First-principles data

LiPbYCl6 (lithium lead yttrium chloride) in P-31c, #163 was studied in r²SCAN+rVV10, where its electron mass (in the ab plane) equals 1.4 m_e and its electron mass (along c) equals 0.92 m_e.
Tl2PaCl6 (thallium protactinium chloride) in P21/c, #14 was studied in r²SCAN+rVV10, where its electron mass (along b) equals 21 m_e and its electron mass (along a) equals 21 m_e.
Within r2SCAN meta-GGA, KRhSnO4 (potassium rhodium tin oxide) in Imma, #74 is found to have an electron mass (along c) of 0.72 m_e, an electron mass (along a) of 1.1 m_e and an electron mass (along b) of 1.2 m_e.
Within r²SCAN+rVV10, C4H16Cl2CuN4O8 in P-1, #2 is found to have an electron mass (at 2° from [01−1]) of 11 m_e.
C7H3AgN2O2S in P21/c, #14 was studied in r²SCAN+rVV10, where its electron mass (along b) equals 2.2 m_e, its electron mass (along [10−1]) equals 2.9 m_e and its electron mass (at 25° from [101]) equals 5.5 m_e.
C13H18N2O in P21, #4 was studied in r²SCAN+rVV10, where its electron mass (along b) equals 4.8 m_e and its electron mass (along a) equals 10 m_e.
Within r²SCAN+U, Rb3CeAc2O6 in C2/m is found to have an electron mass (at 2° from [101]) of 0.54 m_e, an electron mass (along b) of 0.57 m_e and an electron mass (at 5° from [10−1]) of 0.59 m_e.
CsPuSbO6 in Imma, #74 was studied in r2SCAN meta-GGA, where its electron mass (along b) equals 1.6 m_e, its electron mass (along a) equals 1.7 m_e and its electron mass (along c) equals 1.8 m_e.
BaPbF6 (barium lead fluoride) in R-3, #148 was studied in r2SCAN meta-GGA, where its electron mass (in the ab plane) equals 0.88 m_e and its electron mass (along c) equals 0.80 m_e.
MnIn2Cl2F2 in C2/m, #12 was studied in r²SCAN+U+rVV10, where its electron mass (along b) equals 0.26 m_e, its electron mass (at 14° from [10−1]) equals 0.51 m_e and its electron mass (at 18° from [101]) equals 1.2 m_e.
Within r²SCAN+rVV10, Rb2CuPS4 in Fddd, #70 is found to have an electron mass (along c) of 1.1 m_e, an electron mass (along b) of 1.8 m_e and an electron mass (along a) of 5.0 m_e.
Within r²SCAN+rVV10, C17H12BrNO in P-1, #2 is found to have an electron mass (at 5° from the normal to the bc plane) of 4.0 m_e, an electron mass (at 3° from [01−1]) of 6.6 m_e and an electron mass (at 27° from the normal to the ac plane) of 13 m_e.